[r²SCAN] H_i in a-In-Al-Zn-O (In:Al:Zn = 3:1:2), charge -1, H bonded to an O whose In neighbours lie at 2.18 and 2.21 Å, next O at 2.29 Å from the H (remark: a learned potential made the glass; this method's wavenumbers just missed their lab check): harmonic O-H stretch wavenumber = 3611 cm-1, O-H bond length = 0.972 Å, Bader charge of H = 0.59 e
[binary-encounter-Bethe (BEB) theory on G0W0 levels//ωB97X-D3(BJ)] gaseous CFBr2, name: dibromofluoromethyl radical (remark: not checked against measurements): total electron-impact ionization cross section at 10 eV = 0.0649 Å², total electron-impact ionization cross section at 12 eV = 0.386 Å², total electron-impact ionization cross section at 15 eV = 1.86 Å², total electron-impact ionization cross section at 20 eV = 4.26 Å², total electron-impact ionization cross section at 30 eV = 7.61 Å², total electron-impact ionization cross section at 50 eV = 10.3 Å²
[HSE] GaP, sulfur atom occupying a phosphorus lattice site, lowest formation energy configuration for each q (remark: not checked against measurements): isotropic principal value of the elastic dipole (positive if it expands the crystal) (charge +1, Fermi level at the valence band top) = 1.2 eV
[PW6B95-D3(BJ)//ωB97X-D3(BJ)] gas-phase abstraction Ru(CH3)Cp(CO)2 + NH2 → Ru(CH2)Cp(CO)2 + NH3 (remark: the same calculation in ωB97M-V missed its lab check on transition metals' reaction enthalpies): reaction enthalpy at 298 K = -31.0 kJ/mol
[r2SCAN+rVV10] slab of Si(110) whose top-layer atoms are each capped with one F, etch step (*Si)(*SiF)SiF2 + HCl(g) → (*Si)SiClF2 + *SiHF (HCl breaking the Si-Si chain bond; once the site has reacted with 1 F2), periodic slab with a lateral area of 1.25 nm² (remark: its k-points omit Γ, so the gap may be too wide): highest occupied level of the slab (before the step, relative to vacuum) = -7.08 eV, lowest unoccupied level of the slab (before the step, relative to vacuum) = -5.07 eV
[RPBE] O diffusion in bulk Ru (remark: the same calculation in r2SCAN missed its lab check): activation energy including any defect formation = 0.99 eV
[HSE] BN in F-43m, vacancy of N next to interstitial H, charge +1, spin 1/2, about C3v symmetry, nucleus: N with 4 B at 1.54 to 1.56 Å, 2.21 Å from the atom with the most spin, mean of 3 alike (remark: the sign means little, as η is near 1): quadrupole coupling eQVzz/h of ¹⁴N = 0.23 MHz, field-gradient asymmetry η = 0.94
[RPBE//rev-vdW-DF2] reaction Ni(tmeda)Cl2* → NiCl2* + tmeda* on Ni/Si-terminated NiSi(010) (axes b < a < c), tmeda: tetramethylethylenediamine (remark: this method puts whole depositions too far uphill; may be bound too weakly, as this method favours another spin; may include a sideways shift of the top layer, which this method favours): reaction energy (each species adsorbed separately) = 0.08 eV